First-principles data

When the dissociation of adsorbed CoCl₂ into adsorbed CoCl and Cl on Co/Si-terminated CoSi(100) with 15.4 preadsorbed H atoms per nm² (slab area 1.17 × 10⁻¹⁴ cm² per cell) is calculated with rev-vdW-DF2 (remark: the barrier may be too high, as the path starts above the reactants' lowest state), the d(Co–Cl) at the transition state for the bond being cleaved is 2.98 Å, the ν‡ (magnitude of the imaginary frequency, fixed slab) is 40 cm⁻¹, the net Bader charge on the adsorbate in the activated complex is -0.70 e and the change in forward activation energy on including zero-point energy is -0.02 eV.
When a substitutional sulfur impurity at the oxygen site neighboring hydrogen at an interstitial site in alpha-quartz silica (P3₂21, #154) (total spin moment of 1 μB in the 0 charge state and 0 μB in the -1 charge state, with a metastable structure in the -1 charge state) is calculated with HSE06 (remark: one charge is never the lowest (negative U); one vibration describes it poorly; such values missed their lab check), the SHR in charge state 0, from the geometry of charge state -1 is 61, the effective vibrational quantum ħΩ at charge 0 along the generalized coordinate Q between charge states 0 and -1 is 34 meV, the SHR in charge state -1, from the geometry of charge state 0 is 37, the effective vibrational quantum ħΩ at charge -1 along the generalized coordinate Q between charge states 0 and -1 is 71 meV and the emission FWHM at 0 K for hole capture in charge state -1 is 0.67 eV.
We ran RPBE on a periodically ordered alloy containing 1 C_Al per 8 Al lattice sites in AlN (aluminum nitride) (P6₃mc, #186) (wurtzite-type Al₇CN₈, charge-neutral Cm cell, uniaxial tensile stress along [0001]) (remark: the cell distorts with no load, and only one orientation of that was followed) and found that its tensile stress (true) at 1% extension is 2.81 GPa, its tensile stress (true) at 2.5% extension is 7.18 GPa, its tensile stress (true) at 5% extension is 14.4 GPa, its tensile stress (true) at 7.5% extension is 20.9 GPa, its tensile stress (true) at 8.8% extension is 23.3 GPa and its tensile stress (true) at 10% extension is 25.1 GPa.
When a Ga atom (bonded to 4 O; 3.07 Å from the defect) at an O vacancy (charge +2; the missing O was bonded to 3 Ga; nearest metals Ga at 2.3 Å, Ga at 2.3 Å, Ga at 2.5 Å, Ga at 3.1 Å and Ga at 3.1 Å) in amorphous Ga2O3 is calculated with r²SCAN (remark: not checked against measurements; a learned potential made the glass; without the cell's charged background, about 0.2 eV higher per unit of positive charge; with the core hole its sign may differ), the Ga 1s XPS binding energy shift (initial-state approximation) referenced to the mean of all Ga sites in the defect-free film is -0.02 eV and the initial-state Ga 1s core-level shift (CLS) from the same atom's binding energy in the pristine structure is 0.57 eV.
We ran DD-r2SCAN on a substitutional titanium impurity at the boron site in BN (boron nitride) (F4̄3m, #216) (minimum-energy configuration at every charge state) (remark: not checked against measurements) and found that its defect relaxation volume for q = 0 is 12.1 Å³, its biaxial strain coefficient of the formation energy, (001) plane, tensile strain positive, charge state q = 0 is -488 meV/% and its slope of defect formation energy vs. axial tensile strain, uniaxial stress in the [110] direction, q = 0 is -246 meV/%.
When cyclic C(O)CCH₂CHCCCH₂CH₂ adsorbed on the Ir(100) surface is calculated with RPBE//rev-vdW-DF2 (remark: the same calculation in rev-vdW-DF2 missed its lab check), the formation energy E_f with respect to gaseous H₂O, CH₄ and H₂ is 9.96 eV.
When the recoil ejection of F from the surface of Si(111), with one H on each top Si atom, then modified (added HF: 3.5 per nm²) (kick along the outward normal to the F atom, which has 1 F-Si bond to the surface and lies 0.28 Å below the highest atom, 1.15 nm² cell at 0 K) is calculated with r²SCAN (remark: Bader's method divides the host's own bonds unreliably), the average Bader charge on the bonded Si neighbours prior to recoil is 2.10 e.
We ran r2SCAN+rVV10 on the band of the antisymmetric Hf-O stretch of OH bonded to two Hf (3 modes per cell) at the reacting site before the step O-H* + (O)2HfCl2* → (O)3HfCl* + HCl (earlier: HfCl4 binds at O-H and loses Cl as HCl, then the grafted group loses Cl as HCl to another O-H; one surface proton had also moved) on OH-terminated monoclinic HfO₂(001) (7.6 bridging OH nm⁻²) (computational cell 1.1 nm² in area) (remark: less sure, as it couples to atoms that were held) and found that its fraction of the band's vibrational character from the assigned motion is 52 %.